{"formula": "c-BN", "case": "B_N center, charge -1, spin 1/2, about C3v symmetry", "xc": "r2SCAN on HSE06 geometries", "net spin on all the B atoms [electrons]": 0.78, "net spin on all the N atoms [electrons]": 0.22}